First-principles data

InTi4S8 in R-3m; r2SCAN; Vzz(In): -4.28 ×10²¹ V/m²; In-site field-gradient asymmetry parameter: 0.00; unsigned quadrupole coupling constant (QCC) of In: 79.9 MHz; highest nuclear quadrupole resonance frequency of indium: 13.3 MHz
YRh3Ga2 intermetallic in P6/mmm, no. 191; r2SCAN; Vzz(Y): 3.14 ×10²¹ V/m²; Y-site field-gradient asymmetry parameter: 0.00; Vzz(Rh): 7.18 ×10²¹ V/m²; Rh-site field-gradient asymmetry parameter: 0.99; Vzz(Ga): -8.41 ×10²¹ V/m²; Ga-site field-gradient asymmetry parameter: 0.00
La4YC10 (lanthanum yttrium carbide) in Fmmm, no. 69; r2SCAN; Vzz(Y): 8.39 ×10²¹ V/m²; Y-site field-gradient asymmetry parameter: 0.89
Au2Ga2Sn intermetallic in P63/mmc, no. 194; r2SCAN; Vzz(Ga): -1.66 ×10²¹ V/m²; Ga-site field-gradient asymmetry parameter: 0.00; unsigned quadrupole coupling constant (QCC) of Ga: 6.86 MHz; highest nuclear quadrupole resonance frequency of gallium: 3.43 MHz; Vzz(Sn): 10.1 ×10²¹ V/m²; Sn-site field-gradient asymmetry parameter: 0.00
AgAlSeS in Cc, no. 9; r2SCAN; Vzz(Se): -11.2 ×10²¹ V/m²; Se-site field-gradient asymmetry parameter: 0.80; Vzz(S): -4.40 ×10²¹ V/m²; S-site field-gradient asymmetry parameter: 0.92; unsigned quadrupole coupling constant (QCC) of S: 7.38 MHz; highest nuclear quadrupole resonance frequency of sulfur: 4.18 MHz
SrAcAl3O7 (strontium actinium aluminum oxide) in Cmm2, no. 35; r2SCAN; Vzz(Sr): -6.97 ×10²¹ V/m²; Sr-site field-gradient asymmetry parameter: 0.33; unsigned quadrupole coupling constant (QCC) of Sr: 51.4 MHz; highest nuclear quadrupole resonance frequency of strontium: 8.49 MHz; Vzz(Ac): -38.2 ×10²¹ V/m²; Ac-site field-gradient asymmetry parameter: 0.28
MnInO3 (manganese indium oxide) in P63/mmc, no. 194; r2SCAN+U; Vzz(Mn): 6.34 ×10²¹ V/m²; Mn-site field-gradient asymmetry parameter: 0.04; unsigned quadrupole coupling constant (QCC) of Mn: 50.6 MHz; highest nuclear quadrupole resonance frequency of manganese: 15.2 MHz; Vzz(In): 10.2 ×10²¹ V/m²; In-site field-gradient asymmetry parameter: 0.06
NaPbMnBr5 (sodium lead manganese bromide) in C2/c, no. 15; r2SCAN+U+rVV10; Vzz(Na): 0.84 ×10²¹ V/m²; Na-site field-gradient asymmetry parameter: 0.60; unsigned quadrupole coupling constant (QCC) of Na: 2.10 MHz; highest nuclear quadrupole resonance frequency of sodium: 1.11 MHz; Vzz(Pb): -12.4 ×10²¹ V/m²; Pb-site field-gradient asymmetry parameter: 0.84